Within r²SCAN+U, Cs7Cu7O16 in Cmcm, #63 is found to have a thermal-conductivity-weighted median phonon mean free path Λ_50 at 300 K (Boltzmann transport, r2SCAN with Hubbard U) of 11.5 nm, an average κ_L at 300 K without isotope scattering (r2SCAN+U, phonon BTE) of 0.54 W/(m·K) and a four-phonon contribution to the total scattering rate of heat-carrying phonons at 300 K (BTE, r2SCAN+U) of 22.3 %.
Within DFT-PBEsol, Zr2B2N in R-3m, #166 is found to have a bulk modulus of 256 GPa.
Within r²SCAN+rVV10, As2S3 (arsenic trisulfide) in Ia-3, #206 is found to have a ΔH_f of -0.08 eV atom⁻¹. When As2S3 (orpiment, P21/c) is measured, the formation enthalpy is -91.6 kJ/mol (298.15 K).
Within DFT-r2SCAN, the (11-20) surface of LiGa7N7H in P3m1 is found to have an ionization potential of 4.72 eV.
AgHf3 in Pm-3m, #221 was studied in DFT-r2SCAN, where its crystal density equals 12.96 g/cm3, its decomposition energy (negative if stable) equals 221 meV per atom, its cohesive energy E_c equals 5.35 eV atom⁻¹ and its DOS at E_F equals 1.70 per eV per atom.
BeTi3B5 in Pmma, #51 was studied in DFT-r2SCAN, where its net magnetic moment μ equals 0.00 μB per atom.
Within r²SCAN+rVV10, MgNaKGeO4 in Pca21, #29 is found to have a ΔH_f of -2.24 eV atom⁻¹.
SbO2 (antimony tetroxide) in Pbcn, #60 was studied in r²SCAN+rVV10, where its plasma frequency along the a axis equals 3.68 eV, its b-axis plasma frequency equals 2.03 eV, its c-axis plasma frequency equals 2.28 eV and its highest Drude plasma frequency along any direction equals 3.68 eV.
BP in P63mc (temperature: 300) was studied in Boltzmann equation in r²SCAN+rVV10, where its average lattice thermal conductivity at 300 K (r2SCAN+rVV10) equals 354.1 W/(m·K), its κ_lat along the lowest-conductivity axis (T = 300 K, BTE, r²SCAN) equals 260.36 W/(m·K), its ratio of maximum to minimum directional lattice thermal conductivity at 300 K from the Boltzmann transport equation with the r2SCAN functional equals 1.54, its average relative linewidth ⟨Γ/ω⟩ at 300 K from the r2SCAN phonon Boltzmann equation equals 0.15 % and its off-diagonal fraction κ_OD/κ_L at 300 K (BTE, r2SCAN) equals 0.09 %. Measurements on BP (zincblende, F-43m) find a thermal conductivity of 4.6 W/(cm K).
Al4Li in Cmmm, #65 was studied in r²SCAN, for the best-conducting or the mean polarisation, where its lowest plasmon energy (best-conducting or mean polarization) equals 15.01 eV.
Within r²SCAN+rVV10, CdPt3Mg4 in Im-3m, #229 is found to have a ΔH_f of -0.65 eV atom⁻¹.
Pb7Bi4Te13 in P-1 (temperature: 600, bands: hse06, carriers: electrons, doping: 19) was studied in phonons at Γ and the response to a field (r²SCAN+rVV10), where its static dielectric constant ε_s (AMSET input) equals 144.8 and its effective polar optical phonon energy equals 14 meV.
Within DFT-r2SCAN, CaHfB2O6 in R-3, #148 is found to have a crystal density of 4.97 g/cm3, a decomposition energy (negative if stable) of -2 meV per atom and a cohesive energy E_c of 6.98 eV atom⁻¹.
Cu2SrAs2 in I4/mmm, #139 was studied in DFT-r2SCAN, where its net magnetic moment μ equals 0.00 μB per atom.
Cr2VGe in Fm-3m, #225 was studied in DFT-r2SCAN, where its bulk modulus equals 166 GPa.
Zn5CuPd3 in I4mm, #107 was studied in DFT-r2SCAN, where its volume equals 13.6 Å^3/atom.
Within strained cells' stresses (r²SCAN+rVV10), β-arsenic telluride (temperature: 300, bands: hse06, carriers: holes, doping: 19) is found to have a longitudinal elastic constant c_l (input to AMSET) of 64 GPa.
Within DFT-r2SCAN, PtV2Ti in P42/mmc, #131 is found to have a crystal density of 9.95 g/cm3, a decomposition energy (negative if stable) of 16 meV per atom, a cohesive energy E_c of 5.49 eV atom⁻¹ and a DOS at E_F of 0.73 per eV per atom.
BaIn4Se7 in Pc was studied in DFT-r2SCAN, where its ΔH_f equals -0.99 eV atom⁻¹.
AlMgCaSiP in P3m1, #156 was studied in DD-RSH-CAM, where its calculated DD-RSH-CAM minimum direct gap minus fundamental gap equals 1.13 eV.
YScSnSe4 in R3m was studied in r²SCAN+rVV10, where its ΔH_f equals -1.52 eV atom⁻¹.
Within r²SCAN, for the best-conducting or the mean polarisation, NpB4 in P4/mbm (wavelength: 350, thickness: 10) (remark: above a zero of ε1 at 0.33 eV that is too damped to count) is found to have a lowest plasmon energy (best-conducting or mean polarization) of 18.28 eV.
Within BSE on r²SCAN, NF3 in P63mc is found to have a F K-edge linear dichroism of 2.83 Mb and an energy of the first F K-edge peak below the conduction band minimum (BSE) of 8.5 eV.
Within DFT-HSE06, Y3TaO7 in C2221 is found to have a lattice thermal conductivity along the most conductive direction at 300 K from the Boltzmann transport equation with HSE06 of 3.60 W/(m·K).
Within DFT-r2SCAN, Ir3RhO8 in Cmmm, #65 is found to have a volume of 10.6 Å^3/atom.
BeCu2GeS4 in I-42m, #121 was studied in DFT-r2SCAN, where its volume equals 17.1 Å^3/atom.
Within DFT-r2SCAN, Bi2CaO4 in P1, #1 is found to have a volume of 17.2 Å^3/atom.
BiInO3 (bismuth indate) in R3c, #161 was studied in r²SCANh, where its ΔH_f equals -1.51 eV atom⁻¹.
A (1 0 0) slab of MgCN2 (magnesium cyanamide) in I-42d, #122 was studied in r²SCAN+rVV10 (remark: may be polar), where its γ_surf equals 3.49 J/m².
MoRbBr4 in P21/c, #14 was studied in DFT-HSE06, where its calculated E_g^dir equals 3.44 eV.
Within r²SCAN+rVV10, a (3 0 -1) slab of Sb4Se5S in P21/m, #11 is found to have a γ_surf of 0.26 J/m².
Within DFT-PBEsol, TiCrO2N in Cc, #9 is found to have a net magnetic moment μ of 0.00 μB per atom.